Q: What does transition-state theory on rev-vdW-DF2//r2SCAN+rVV10 give for the reaction HfCpCl3 → Hf(C5H5)Cl2* + Cl* (opening one of the surface's Si-Si bonds; HfCpCl3 = trichloro(cyclopentadienyl)hafnium) on Si(100)-(2×1):H with one H per dimer atom (1.18 nm² cell, gas at 10 Pa) (remark: this method missed its lab check on sticking probabilities; the product can fall back, so it assumes a further step that takes 1 s; with estimated vibrations)?
A: The log10 of the net rate per site in s⁻¹, ignoring competing reactions (150 °C) is -21.5, the log10 of the net rate per site in s⁻¹, ignoring competing reactions (250 °C) is -20.2, the log10 of the net rate per site in s⁻¹, ignoring competing reactions (350 °C) is -19.3 and the log10 of the net rate per site in s⁻¹, ignoring competing reactions (450 °C) is -18.7.

Task: estimate the HSE06 on r2SCAN geometries result for a Ga atom (bonded to 5 O; 3.44 Å from the defect) at interstitial H (charge +1; as a hydroxyl; nearest metals Ga at 2.5 Å, Ga at 2.6 Å, In at 2.7 Å, In at 2.8 Å and In at 2.9 Å) in amorphous In-Ga oxide (In:Ga = 2:1) (remark: such values missed their lab check; a learned potential made the glass).
Answer: quadrupole coupling C_Q of ⁷¹Ga -20.2 MHz

Q: What does rev-vdW-DF2 on r2SCAN+rVV10 geometries give for Zr adatom on a free-standing 1T-HfS2 monolayer with a nearest-neighbour S divacancy across the layer, one vacancy in the top and one in the bottom face (remark: not checked against measurements; a trap on the path costs more to leave)?
A: The barrier to pass through the sheet from where it lands is 1.58 eV.

Task: estimate the B2GP-PLYP-D3(BJ)//ωB97X-D3(BJ) result for the O⁻ + MoF2⁺ ion-pair channel of gas-phase MoOF2 under electron impact (remark: not checked against measurements).
Answer: thermochemical threshold energy at 0 K 14.32 eV

Q: What does r2SCAN+rVV10 give for the reaction [CO2]H* + RuO4 → [CO2]ORuO2(OH)* at a full inhibitor layer of HCOOH (bound by HCOOH → CHO2* + ½ H2; 7.6 per nm²) on clean (0001) surface of ruthenium (1.57 nm² cell)?
A: The Bader charge of the reacting C atom at the transition state is 1.65 e and the Bader charge of the reacting H atom at the transition state is 0.32 e.

Q: What does HSE06 (partly with r2SCAN force constants) + T-matrix give for Al-site In (In_Al) in w-AlN (neutral) (remark: not checked against measurements)?
A: The resonant phonon-scattering frequency is 3.9 THz.

Task: estimate the transition-state theory on optB88-vdW//r2SCAN+rVV10 result for the reaction O-H* + Hf(NEtMe)4 → O-Hf(NEtMe)3* + HNEtMe (Hf(NEtMe)4 = tetrakis(ethylmethylamido)hafnium) at a full inhibitor layer of trimethoxy(propyl)silane (bound by Si(nPr)(OMe)3 + H* → SiC5H13O2* + CH4O; 2.5 per nm²) on a-HfO2 with an OH site density of 6.7 sites/nm² (1.19 nm² cell, gas at 10 Pa) (remark: not checked against measurements; from a constrained structure, not a true saddle; one patch of a glass that a learned potential made; with estimated vibrations).
Answer: log10 of the rate constant of the reaction from the adsorbed state in s⁻¹ (250 °C) -28.1

Q: What does ωB97M-V//ωB97X-D3(BJ) give for gaseous YH(NHMe)2 (name: hydridobis(methylamido)yttrium)?
A: The Y 5s share of the extra electron's orbital in the relaxed anion is 36 %, the Y 4d share of the extra electron's orbital in the relaxed anion is 19 %, the share of the extra electron's orbital in the relaxed anion that lies outside the free atoms' occupied shells is 38 % and the root-mean-square radius of the extra electron's orbital in the relaxed anion is 2.8 Å.

Q: What does TASK on r2SCAN geometries give for InGaZnO4 (R3m) with F on 1.56% of the O sites (7.7×10²⁰ cm⁻³) (crystal with Ga and Zn in separate layers, periodic array of neutral dopants, site beside 1 Ga and 3 Zn, at the undoped r2SCAN lattice, site symmetry 3m, no spin-orbit coupling) (remark: the same calculation in HSE06 missed its lab check; another form is close in energy, and other methods may prefer it)?
A: The calculated change in the band gap on doping (between the host-like band edges) is -0.018 eV.

Task: estimate the r2SCAN+rVV10 on rescaled rev-vdW-DF2 geometries result for the Mo_Co defect 3.0 Å beneath the Co/Si-terminated (100) surface of CoSi (remark: the same calculation in rev-vdW-DF2 missed its lab check on pure metals; the slab may have a lower magnetic state).
Answer: segregation energy (from the like site 4.3 Å deep, negative if this site is favored) -0.24 eV

Task: estimate the r2SCAN+rVV10 result for the etch step (*O)3SiF + H2O(g) → (*O)2SiF(OH) + *OH (H2O breaking the Si-O back bond) on amorphous SiO2 surface with 1.4 free OH/nm² (at the Si that starts bonded to F at 1.58, O at 1.62, O at 1.64 and O at 1.66 Å, whose 1.66 Å bond breaks, 1.45 nm² cell) (remark: one patch of a glass that a learned potential made; one site of one small amorphous model; the surface is metastable, as it has a lower form).
Answer: highest occupied level of the slab (before the step, relative to vacuum) -8.06 eV, lowest unoccupied level of the slab (before the step, relative to vacuum) -2.29 eV and change in the cell's outward dipole (at the transition state, from the surface before the step) 0.15 e Å

Q: What does DFT (PBEsol) give for cobalt at the Σ13 (320)[001] symmetric tilt boundary of face-centered cubic Cu (one solute atom per 0.69 nm²) (remark: the same calculation in r2SCAN missed its lab check)?
A: The segregation energy from a substitutional site in bulk Cu (negative if bound) (most stable site) is 0.19 eV.

Task: estimate the RPBE result for tetragonal-phase WSi2(110) / TiN(111) (Ti-terminated) coincidence interface containing interstitial B (one solute atom per 0.71 nm², matched at 4:9 surface cells, rotated by 0.2°, TiN strained by 1.2% and 0.4%) (remark: the same calculation in r2SCAN missed its lab check; an idealized interface, with no sites tried inside the TiN; the conductor would break within itself first).
Answer: Rice-Wang change in the work of separation per solute atom (negative if embrittling) (solute on the TiN fracture surface) 0.17 eV

Q: What does r2SCAN+rVV10 give for single Li atom on freestanding monolayer h-BN with one N vacancy (remark: this method missed its lab check)?
A: The binding energy (at its deepest site, against the free atom, positive if bound) is 1.46 eV, the energy relative to the free atom (at the transition state for passing through) is 1.51 eV, the energy relative to bulk Li (at its deepest site) is 0.16 eV, the energy relative to bulk Li (at the transition state for passing through) is 3.13 eV, the energy relative to an adatom on the pristine sheet (at its deepest site) is -1.32 eV and the energy relative to an adatom on the pristine sheet (at the transition state for passing through) is 1.65 eV.

Q: What does rev-vdW-DF2 give for F* on Ir(211) with 16.4 pre-adsorbed B* per nm² (1.09 nm² cell)?
A: The shortest bond from adsorbate F to surface B is 1.35 Å.

Task: estimate the B3LYP-D4/C-PCM with no outer waters result for S2O3(2−) (solvent: water) (singlet; ligand, in any protonation state: thiosulfate).
Answer: zero-point energy 34.1 kJ/mol